crystal & symmetry & case & theory & remark & result \\
\hline
4H-silicon carbide & P6$_3$mc & As-for-Si substitution paired with a B-for-C substitution (As$_{\mathrm{Si}}$–B$_{\mathrm{C}}$), on the quasi-cubic site of C and the quasi-cubic site of Si, net spin 1 μB at charge +1 and 0 μB at charge 0 & HISS & - & mass-weighted atomic displacement between the relaxed +1 and 0 charge states 0.86 amu^½ Å; max. atomic displacement, +1/0 0.07 Å \\
wurtzite gallium(III) nitride & P6$_3$mc & P-for-N substitution paired with a F interstitial defect (P$_{\mathrm{N}}$–F$_{\mathrm{i}}$), net magnetization 0 μB (q = +3), 1 μB (q = +2), metastable geometry for q = +2 & HSE & it has rearranged away from the named sites; one charge is never the lowest (negative U) & mass-weighted atomic displacement between the relaxed +3 and +2 charge states 4.10 amu^½ Å; max. atomic displacement, +3/+2 0.28 Å \\
wurtzite zinc(II) oxide & - & Bi-for-Zn substitution (Bi$_{\mathrm{Zn}}$), total magnetization (μB): 1 for q = +2, 0 for q = +1 & HSE & - & mass-weighted atomic displacement between the relaxed +2 and +1 charge states 1.64 amu^½ Å; max. atomic displacement, +2/+1 0.14 Å \\
w-aluminum nitride & - & O interstitial defect (O$_{\mathrm{i}}$), total magnetization (μB): 0 for q = 0, 1 for q = -1 & HSE & one charge is never the lowest (negative U) & mass-weighted atomic displacement between the relaxed 0 and -1 charge states 4.52 amu^½ Å; max. atomic displacement, 0/-1 0.83 Å \\
c-indium(III) oxide & - & Br-for-O substitution (Br$_{\mathrm{O}}$), total magnetization (μB): 0 for q = +3, 1 for q = +2 & DD-r²SCAN & - & mass-weighted atomic displacement between the relaxed +3 and +2 charge states 5.64 amu^½ Å; max. atomic displacement, +3/+2 0.36 Å \\
interstitial H near the SiO$_2$/Si(111) interface & - & within amorphous SiO$_2$, 3.4 Å off interface 1, attached to 1 O in charge state q = +1, to 1 Si in charge state q = -1 & HSE & one site in one model; a metastable level; includes a wider rearrangement of the stack; its rebonding leaves an atom further out short of a bond; the H stays a proton, with its electrons on the stack's own atoms; this method missed its lab check; includes rebonding & ΔQ between the relaxed geometries of charge states 0 and -1 19.6 amu^½ Å \\
beta-Si3N4 & P63/m & C on Si's site next to Hf on Si's site, net spin 0 μB at charge 0 and 1 μB at charge -1 & HSE & - & mass-weighted atomic displacement between the relaxed 0 and -1 charge states 1.67 amu^½ Å; max. atomic displacement, 0/-1 0.14 Å \\
interstitial O near the interface of SiO2 on GaN(1-100) & - & 0.5 Å into the amorphous SiO2 from interface 1, bonded to 2 Si at charge 0, bonded to 2 Si at charge -2 & HSE & one site in one model; the defect moves or rebonds away from this site; not converged with the cell's size; this method missed its lab check; includes rebonding & ΔQ between the relaxed geometries of charge states 0 and -2 10.2 amu^½ Å \\